Calculated properties

When substitutional Cl at the O site in low-density amorphous InGaZnO4 (ρ = 4.75 g/cm³) (original site bonds O–Ga 1.83 Å, O–Zn 2.00 Å, O–In 2.06 Å, EF = E_CBM, chemical potentials from ½Cl2 and ½O2) is calculated with HISS (remark: a learned potential made the glass; not checked against measurements; one site in one model; the ion has left its site, so it's more like an interstitial near a neutral vacancy), the formation energy (charge -1) is 2.23 eV.
When the reaction P=O + HF → P(F)-OH of one molecule with one P=O bond in borophosphosilicate glass (Si28B6P4O75, B:P:Si = 3:2:14) (one reacting P=O bond (1.45 Å, chosen for a low TS), attacked P center bonded to 4 O in all, the bond's O to 1 P) is calculated with r2SCAN on r2SCAN+rVV10 geometries (remark: not checked against measurements; the glass is a bond-switching model), the energy of the molecule beside the bond before it reacts (relative to the free gas and the empty glass) is -0.55 eV.
We ran r2SCAN+rVV10 on the removal of one surface atom as GeBr(g) on initially bare Si0.5Ge0.5(100), with buckled dimers (p(2×2)), after adsorbing 6.5 Br per nm² (1.23 nm² cell) (remark: not checked against measurements; an upper bound; one random arrangement of the alloy) and found that its removal energy (at the easiest site found, with any ligands taken from the surface) is 4.72 eV.
We ran scalar-relativistic r2SCAN on an isolated pair of neutral S and Rh atoms (lowest electronic state found, the interaction energy over the bare nuclei's repulsion) (remark: not checked against measurements) and found that its screening function (1.2 Å apart) is 0.00404, its screening function (1.3 Å apart) is 0.00252, its screening function (1.4 Å apart) is 0.00145, its screening function (1.5 Å apart) is 0.000680, its screening function (1.6 Å apart) is 0.000134 and its screening function (1.8 Å apart) is -0.000501.
We ran r2SCAN on HSE06 geometries on As on Si's site next to F on O's site in α-quartz SiO2 (space group P3221) (charge -1, spin 1/2, about C1 symmetry, nucleus: O with 2 Si at 1.60 to 1.61 Å, 3.45 Å from the atom with the most spin) (remark: this charge is never the stable one; in a test radical the isotropic part was over 25% off the all-electron value) and found that its isotropic ¹⁷O hyperfine coupling a is -11.0 MHz and its axial ¹⁷O hyperfine coupling b (A∥ = a + 2b) is -1.00 MHz.
We ran HSE06 on C on N's site in free-standing monolayer h-BN and found that its most stable charge with Fermi level in mid gap is 0.00 e, its highest stable charge is 0.00 e and its lowest stable charge is -1 e.
We ran ωB97M-V//PBE0-D3(BJ) on the gas-phase reaction Rh(MeCp)(CO)2 → Rh(CO)2 + MeCp (remark: not checked against measurements; unsure, as CCSD(T) disagrees) and found that its bond dissociation enthalpy at 298 K is 360.8 kJ/mol, its Gibbs energy of reaction at 298 K and 1 bar is 298 kJ/mol, its Gibbs energy of reaction at 500 K and 1 bar is 255 kJ/mol and its Gibbs energy of reaction at 700 K and 1 bar is 211 kJ/mol.
When slip by 1/6[11-2] on (111) in cubic AlSb (space group F-43m, #216) (glide-set plane, n-type with a carrier density of 2×10²⁰ cm^-3) is calculated with r2SCAN, the slip vector length is 2.522 Å.
We ran PBEsol on wurtzite AlN with 16.7% Ca and 16.7% Zr on the cation sublattice ((0001) thin film under +2% biaxial strain, one quasirandom Al32Ca8Zr8N48 supercell, monodomain state) (remark: not checked against measurements) and found that its elastic constant C11 is 240 GPa, its elastic constant C12 is 118 GPa, its elastic constant C13 is 108 GPa, its elastic constant C33 is 165 GPa and its elastic constant C44 is 87 GPa.
When Si• with Ge, O and Si back bonds near the interface of HfO2/SiO2 on Si0.75Ge0.25(001) coherently strained to Si (0.6 Å into the Si0.75Ge0.25 from interface 1, the upper (001) face of Si0.75Ge0.25 against SiO2, total charge 0, reaction: Si-F + H2O → Si-OH + HF) is calculated with r2SCAN+rVV10 (remark: one path at one site in one model; more than one step, with one saddle converged; not checked against measurements), the energy of the transition state relative to the neutral passivated site alone and H2O in the gas is 1.32 eV.
We ran r2SCAN ΔSCF on HSE06 geometries on a Si atom (bonded to 2 O at 1.64 Å and 2 C at 1.88 to 1.91 Å; bonded to the added C; 1.2 Å into the amorphous SiO2 from the interface at the C face (000-1) of 4H-SiC) at interstitial C (charge 0; 2.2 Å into the amorphous SiO2 from the interface at the C face (000-1) of 4H-SiC) in a stack of SiO2 on the {0001} faces of 4H-SiC (remark: atoms' shifts narrowly missed their lab check; one small model of the interface; atoms move off their sites; the frozen core made Si's shifts 12% too large in test molecules) and found that its core-level Si 2p binding-energy shift (relative to the same atom without the defect) is -0.67 eV.
We ran CCSD(T)//ωB97X-D3(BJ) on the gas-phase DEA channel TaO(NH2)3 + e⁻ → TaO(NH2)2 + NH2⁻ (remark: not checked against measurements) and found that its thermochemical threshold energy at 0 K is 3.69 eV.
When atomic Cl adsorbed on Al-terminated θ-CuAl2(001) precovered with 15.7 Al per nm² (surface cell area 1.46 nm²) is calculated with rev-vdW-DF2 (remark: the surface itself rearranges), the shortest bond from adsorbate Cl to surface Al is 2.14 Å.
When the band of the Ga-F stretch of F bonded to Ga (6 modes per cell) on GaN(10-10), with one F on each top Ga and one H on each top N (1.0 nm² cell) is calculated with rev-vdW-DF2 (remark: not checked against measurements), the infrared intensity (per cell, field normal to the surface) is 110 km/mol.
When a freestanding (101)-oriented ZrO2 thin film 8 cation layers thick, cut from the ferroelectric orthorhombic Pca2_1 phase (polarized along c, with F⁻ adsorbates on the positive surface and fluorine substituted for oxygen on the negative, each at a coverage of 2 per 37 Å²) is calculated with HSE06 on r2SCAN+rVV10 geometries (remark: not checked against measurements; includes the effect of the field from its faces' net charge), the excess energy per surface area (mean of both faces, relative to the crystal and free HF and H2O at 0 K) is 0.566 J/m², the energy relative to the bulk monoclinic (P21/c) phase and free HF and H2O at 0 K is 226.3 meV per cation and the energy change from the bare film (per pair of charges put on the faces, taking up HF and giving off H2O, negative if favorable) is -2.806 eV.
We ran r2SCAN on a Ga atom (bonded to 4 O at 1.81 to 1.92 Å) in amorphous GaZnO_x (Ga/Zn = 1/1) (non-defective cell, melt-quench realization 1) (remark: such values missed their lab check; a learned potential made the glass) and found that its quadrupole coupling C_Q of ⁷¹Ga is -19.9 MHz and its field-gradient asymmetry η is 0.38.